Calculated properties

Calculations on a trigonal Ru3CuAl2(11-20) slab in P-3m1 (6.3 Å film) with PBEsol yield a calculated bandgap energy of 0.0 eV.

Calculations on the (11-20) surface of Pt2SnBi in P-6m2 (8.5 Å film) with HSE12s (remark: doubtful) yield a N(E) within ~0.2 eV of E_F of 0.476 states/eV per atom.

Calculations on a neutral interstitial O atom (O_i) in tetragonal LaAu2Ge2 in P4/nmm (40-atom cell) with r²SCAN yield a maximum host-atom displacement Δr_max of 0.687 Å.

With HISS, we obtain for substitutional Ag on the Mg site (Ag_Mg) in tetragonal Mg4CuGa in I422 (1 in 16) a N(E) within ~0.4 eV of E_F of 0.298 states/eV per atom.

With HISS, we obtain for tetragonal TiIn3 in I4/mmm a calculated bandgap energy of 0.0 eV.

With HSE06, we obtain for a rhombohedral Sc4Ru3Ga(10-10) slab in R-3m (5.2 Å film) (remark: doubtful: it includes the strain energy of another functional's geometry) a specific surface energy of 2.1 J/m^2.

With LDA, we obtain for substitutional N on the S site (N_S) (site 2 of 3) in trigonal ordered GaTe0.625S0.375 in P3m1 (1 in 9) (remark: doubtful: it includes the strain energy of another functional's geometry) a substitutional energy of 2.3 eV.

Calculations on a neutral F-site vacancy (V_F) (2-fold site) in orthorhombic AgNi2GaF8 in Cmmm (24-atom cell) with r²SCAN yield a total magnetization of the cell of 7 μ_B and a maximum site-projected spin moment of 1.769 μ_B.

Calculations on a monoclinic Cs2SrZn2Se4(010) slab in C2/m (8.5 Å film) with r²SCAN yield an ionization potential (IP) of 4.1 eV.

Calculations on an orthorhombic In3Ga2PSb4(100) slab in Imm2 (6.6 Å film) with PBEsol yield a N(E) within ~0.2 eV of E_F of 0.099 states/eV per atom.

Calculations on a monoclinic Ni2AlP(010) slab in P21/c (8.2 Å film) with HSE06 yield a N(E) within ~0.2 eV of E_F of 0.278 states/eV per atom.

With HSE06, we obtain for a neutral Se-site vacancy (V_Se) in monoclinic Cd2HgSeTe2 in C2 (24-atom cell) a calculated HOMO-LUMO gap of 0.000 eV.

Calculations on substitutional Sn on the Bi site (Sn_Bi) in tetragonal Sc2Zr2BiAs in I4mm (1 in 5) with PBEsol yield a N(E) within ~0.4 eV of E_F of 0.842 states/eV per atom.

With MS1, we obtain for the (11-20) surface of trigonal Ba2NH (barium nitride hydride) in P-3m1 (9.6 Å film) an ionization potential (IP) of 1.7 eV.

With r²SCAN, we obtain for substitutional Mn on the Zn site (Mn_Zn) in stannite-type copper zinc germanium selenide (1 in 4) a total magnetization of the cell of 4.999 μ_B and a maximum site-projected spin moment of 4.376 μ_B.

With r²SCAN+D3(BJ)-ATM, we obtain for substitutional S on the O site (S_O) (site 4 of 8) in monoclinic Ca3LaTi4O12 in Pm (1 in 24) a substitutional energy of 4.5 eV.

Calculations on a 2D sheet of monoclinic SnGeSeTe in Pm (1 layer) with r²SCAN+rVV10 yield a calculated minimum direct band gap of 1.018 eV.

Calculations on a (11-20) surface slab of MgScIr2Ga2 (about 9 Å thick) with r²SCAN yield a WF of 4.4 eV.

Calculations on cubic Rh2CoAl in Fm-3m with HSE06 (remark: doubtful: it includes the strain energy of another functional's geometry) yield a ΔE_f of -0.9 eV atom⁻¹.

With PBEsol, we obtain for a tetragonal Zn3SSe2(100) slab in I-4m2 (5.9 Å film) an ionization potential (IP) of 5.7 eV.

Calculations on a neutral Te-site vacancy (V_Te) (5-fold site) in orthorhombic La4Te7 in Cmm2 (33-atom cell) with LDA yield a N(E) within ~0.4 eV of E_F of 0.270 states/eV per atom.

Calculations on a 2D sheet of rhombohedral MgTe (magnesium telluride) in R-3m (2 layers) with HSE06+BSE yield an exciton binding energy (lowest direct state) of 0.498 eV and an energy of the lowest optically active exciton of 3.067 eV.

With HSE06, we obtain for a neutral Pt-site vacancy (V_Pt) (site 2 of 4) in tetragonal Ta2Pt9Al in P4/mmm (24-atom cell) a N(E) within ~0.4 eV of E_F of 0.373 states/eV per atom.

With PET-OMAD-S (machine-learned potential), we obtain for the neutral Au self-interstitial (Au_i) in monoclinic Au2AgTe4 in C2/c (28-atom cell, from the pure elements) a formation enthalpy of 0.4 eV.

With r²SCAN, we obtain for substitutional Br on the Te site (Br_Te) in rhombohedral LaYBiTe in R3m (1 in 7) a substitutional energy of 0.8 eV.

Calculations on a neutral Pd-on-Sc antisite (11-fold site) in Sc5Pd2As in Fmmm (32-atom cell, from the pure elements) with r²SCAN yield a formation enthalpy of 0.2 eV.

With r²SCAN, we obtain for substitutional Cu on the Pd site (Cu_Pd) (6-fold site) in orthorhombic MgPd3O6 in Cmmm (1 in 12) a substitutional energy of 0.7 eV.

With r²SCAN+SOC, we obtain for tetragonal Ba2SrAg2 in P4/mbm a N(E) within ~0.4 eV of E_F of 0.762 states/eV per atom.

Calculations on a tetragonal NbPd2Al3(101) slab in P4/mmm (5.6 Å film) with HSE06 yield a WF of 4.5 eV.

With N12, we obtain for substitutional Cu on the Ta site (Cu_Ta) in baddeleyite-type TaNO (1 in 8) a total magnetization of the cell of 2 μ_B and a maximum site-projected spin moment of 0.491 μ_B.

With PBEsol, we obtain for a neutral Ni-on-Al antisite (Ni_Al) (14-fold site) in monoclinic MgNi4Al8 in C2/m (26-atom cell) a N(E) within ~0.4 eV of E_F of 0.396 states/eV per atom.

With MACE-MPA-0 (machine-learned potential), we obtain for Sc3Zn4SnSi in P-6 a S-wave velocity of the polycrystalline material of 2.919 km/s and a Debye temperature from elastic constants of 367.9 K.